Calculated properties

ωB97M-V//ωB97X-D3(BJ) predicts that gaseous MoCpMe (name: (cyclopentadienyl)(methyl)molybdenum) (remark: the singlet is spin-contaminated, so the true gap is probably about twice this) has an electronic energy of the singlet relative to the triplet of 0.22 eV. r²SCAN+rVV10//rev-vdW-DF2 gives the reaction Ir(EtCp)(cod)* → Ir(cyclo[C(CHCH3)CHCHCHCH])(cod)* + H* on Ir(111) precovered with 1.2 (EtCp) per nm² (1.61 nm² cell, cod: 1,5-cyclooctadiene) (remark: the same calculation in rev-vdW-DF2 missed its lab check on clean surfaces' barriers; the barrier may be too high, as the path starts above the reactants' lowest state; any barrier to entering the layer is left out) an energy of the transition state relative to the gas-phase reactant of -0.78 eV. scalar-relativistic CCSD(T) gives an isolated neutral Zn–Cs atom pair (most stable electronic state found, E = 0 for the dissociated atoms) (remark: not checked against measurements) an interaction energy (1.6 Å apart) of 18.83 eV, an interaction energy (1.8 Å apart) of 10.21 eV, an interaction energy (2 Å apart) of 5.936 eV, an interaction energy (2.2 Å apart) of 3.643 eV, an interaction energy (2.4 Å apart) of 2.319 eV and an interaction energy (2.6 Å apart) of 1.530 eV. ωB97M-V//ωB97X-D3(BJ) predicts that gaseous IrCp(cod) (name: (1,5-cyclooctadiene)(cyclopentadienyl)iridium) has a change in the cation's energy on relaxing from the neutral's geometry of -0.57 eV. HSE06 gives an interstitially incorporated N$_2$ molecule in amorphous indium-zinc oxide (In:Zn molar ratio of 5:1) (cavity-adjacent site, molecular η¹-N$_2$ when q = 0, terminal N not metal-coordinated, bound N at r(In–N) = 2.56 Å, E$_C$ − E$_F$ = 0, relative to N$_2$(g)) (remark: a learned potential made the glass; not checked against measurements; without dispersion; one site in one model) a formation energy (charge 0) of 1.31 eV. r²SCAN+rVV10 predicts that Si(OEt)4 adsorbed on TiN(111), with a full layer of O in the places of the next N, and H on one O in three (coverage 0.62 per nm², intact) (remark: an idealized termination) has a net Bader charge on the adsorbate of 0.03 e and a work function change on adsorption of -0.45 eV. harmonic transition-state theory on RPBE//rev-vdW-DF2 predicts that SiH$_2$F* → SiHF* + H* on the Si-terminated NbSi$_2$(10$\bar{1}$2) surface (remark: further bonds break past the saddle) has a log10 of the forward rate constant in s⁻¹ (200 °C) of 12.6, a log10 of the forward rate constant in s⁻¹ (300 °C) of 12.7 and a log10 of the forward rate constant in s⁻¹ (400 °C) of 12.8. HSE06 predicts that two H at a single O vacancy site in amorphous In Ga Zn oxide with In, Ga and Zn in the atomic ratio 3:1:1 (site average, E$_F$ at the conduction-band edge, referenced to ½O$_2$ and ½H$_2$) (remark: a learned potential made the glass; not checked against measurements) has a formation energy (charge +2) of 2.07 eV and a formation energy (charge 0) of 3.76 eV.